First-principles data

GGA-PBEsol run on AlGa2AsSb2 (P3m1), +1.5% biaxial strain in the (0001) plane finished: total energy per atom referenced to zero strain = 4.440 meV atom⁻¹, average in-plane stress (σxx + σyy)/2 (tensile > 0) = 1.726 GPa
PBE+D3(BJ) run on Pt3TiSSe7 (P3m1), +2.4% biaxial strain in the (11-20) plane finished: total energy per atom referenced to zero strain = 7.593 meV atom⁻¹, average in-plane stress (σxx + σyy)/2 (tensile > 0) = 2.407 GPa